Computed values

hybrid DFT (HSE06) gives kesterite-type Cu2ZnGeTe4 (uniaxial strain ∥ [100]: +2%) a theoretical band gap E_g of 0.5 eV. HSEsol gives Nb2CuGe (P4/mmm) a theoretical band gap E_g of 0.0 eV. As measured, unstrained SiO2 (phase not stated) has a band gap of 9.0 eV (300 K). LC-ωPBE predicts that SiO2 (I41/amd) (in the GeO2 lattice) has a theoretical band gap E_g of 11.5 eV. hybrid DFT (HSE06) gives Zn2Cd3S2Te3 (Imm2) a theoretical band gap E_g of 1.4 eV.